First-principles data

| Compound | Symmetry | System | Functional | Remark | Result |
|---|---|---|---|---|---|
| fcc Cu(111) / Zr-terminated CrB-type ZrSi(010) junction | - | bottom-up layer order, 15:6 surface-cell ratio, up to 1.5% applied strain, close-packed rows parallel | LAK + Landauer transport | the same calculation in r2SCAN missed its lab check on sharp joins of pure metals; an idealized interface | ASR (area-specific resistance) 3.99 fΩ m²; mean electron reflectivity seen from the lower Cu 85.2 %; mean R for electrons entering the interface from the upper ZrSi 45.9 %; Landauer conductance per unit cross-sectional area 0.1643 ×10¹⁵ S/m² |
| the gas-phase ligand exchange HfF4 + Al(C2H5)3 → Hf(C2H5)F3 + Al(C2H5)2F | - | - | ωB97X-D3(BJ) | - | entropy of the singlet transition state for step 2 of 2 relative to the separated reactants at 298 K and 1 bar -169.7 J/(mol K); ZPE correction to the TS enthalpy relative to the isolated reactants (singlet surface, step 2 of 2) 4.7 kJ mol⁻¹ |
| alpha-quartz SiO2 | P3221 | C on Si's site next to Ga on Si's site, charge -1 | r²SCAN | - | Bader atomic charge at a single Si site (distance to defect centre: 3.9 Å) 3.25 e; Bader atomic charge at a single O site (distance to defect centre: 4.2 Å) -1.63 e; Bader atomic charge at a single Si site (distance to defect centre: 4.4 Å) 3.24 e |
| zinc blende GaN with Dy on 16.7% of the cation sites | - | stress-free, one quasi-random Ga40Dy8N48 cell | HSE06 on r2SCAN+rVV10 geometries | not checked against measurements; 4f levels left out | valence band edge relative to the wurtzite VBM, with levels aligned at the anions -0.04 eV; CBM relative to wurtzite CBM (aligned at the anions) -0.13 eV |
| InGaZnO4 | P2/m | N on O's site, with its cations ordered, on the O site with 3 In + 1 Zn neighbours at a mean 2.12 Å, net spin 1 μB at charge +4 and 2 μB at charge +3, in a metastable form at charge +3 | HSE06 | it has rearranged away from the named sites; one charge is never the lowest (negative U); an unsure charge correction; from an extrapolated curve; such values missed their lab check | E<sub>rel</sub> (q = +3, from the q = +4 geometry) 0.79 eV; Huang-Rhys parameter for charge state +3, from the relaxed geometry of charge state +4 35 |
| Ir | Fm-3m | suspended (111)-oriented film, 1.33 nm in thickness,, 6 atomic layers thick, [10-1] transport direction, T = 300 K | RPBE on rescaled r2SCAN geometries | not checked against measurements | ballistic conductance divided by width (G<sub>b</sub>/W) 30.8 G₀/nm; ballistic electrical conductance divided by cross-section area 1.77 ×10¹⁵ S/m²; ballistic conductance per unit area normalised by its bulk value 0.890; σ/σ<sub>bulk</sub> in the constant relaxation time approximation with τ = τ<sub>bulk</sub> 0.683 |
| V + Pd system (two neutral atoms in free space) | - | lowest electronic state found, head-on collision, vs. center-of-mass energy | scalar-relativistic LDA | not checked against measurements | apsis of the collision at 1000 eV 0.596 angstrom; apsis of the collision at 3000 eV 0.4135 angstrom |
| CuAu-I ordered In<sub>0.5</sub>Ga<sub>0.5</sub>As | P-4m2 | V<sub>As</sub>-H<sub>i</sub> complex, In and Ga in alternate (001) planes (the real alloy is mostly random), charge 0, Cs symmetry, local vibrational mode: the highest of 3, mainly a stretch of Ga-H | r²SCAN | the structure may be metastable in r2SCAN | anharmonic fundamental frequency in the independent-mode approximation 1799 cm^-1; anharmonic wavenumber of the first overtone 3518 cm^-1; anharmonic fundamental ν<sub>01</sub> after H → D isotopic substitution 1297 cm^-1; anharmonic H/D frequency ratio 1.387; relative frequency shift due to anharmonicity Δν<sub>anh</sub>/ν<sub>harm</sub> -4.3 % |
| Si | - | Te<sub>Si</sub> center, charge +1, spin 1/2, about Td symmetry, nucleus: Si with 4 Si at 2.35 to 2.36 Å, 3.87 Å from the atom with the most spin, mean of 12 alike | HSE06 | probably depends on the cell's size; sensitive to the k-mesh; the isotropic part lacks core polarization | isotropic hyperfine constant a(²⁹Si) -2.17 MHz; anisotropic part b of the silicon-29 hyperfine interaction (where A∥ = a + 2b) -0.58 MHz |
| InGaZnO<sub>4</sub> (R3m) containing 3.1×10²¹ cm⁻³ of Ti_Zn defects (25% of Zn sites) | - | non-SOC calculation, crystal with distinct Ga and Zn layers, ordered array of charge-neutral dopants, undoped lattice constants from r2SCAN | TASK on r2SCAN geometries | not checked against measurements; dopant states pin the Fermi level, so the carrier count is an estimate | M<sub>rms</sub>·V<sub>cell</sub> for dopant scattering of electrons (q = 1.12 Å⁻¹, states 2.69 eV from E<sub>c</sub>) 12 eV Å³ |
| amorphous InZnO_x (In/Zn = 1/5) | - | Zn atom (bonded to 4 O; 3.53 Å from the defect) at interstitial H (charge +1; as a hydroxyl; nearest metals Zn at 2.5 Å, Zn at 2.5 Å, Zn at 2.6 Å, Zn at 2.7 Å and Zn at 2.8 Å) | HSE06 on r2SCAN geometries | such values missed their lab check; a learned potential made the glass; includes a lasting rearrangement of the glass | zinc-67 quadrupolar coupling C_Q 29.7 MHz |
| rutile GeO<sub>2</sub> | P4<sub>2</sub>/mnm | migration of the Ru interstitial, path: the lowest for long-range travel along one line, charge +2 | r²SCAN | a rival form or path lies close; not checked against measurements | lowest principal component of the activation elastic dipole tensor, transition state minus the orientation average of the ground state (positive if the crystal expands) 0.2 eV; intermediate principal value of the saddle-point elastic dipole tensor relative to the orientation-averaged ground state (positive = expansive) 10.4 eV; largest eigenvalue of ΔP<sub>ij</sub> = P<sub>ij</sub>(saddle) − ⟨P<sub>ij</sub>(ground state)⟩ averaged over orientations (positive for lattice expansion) 17.7 eV |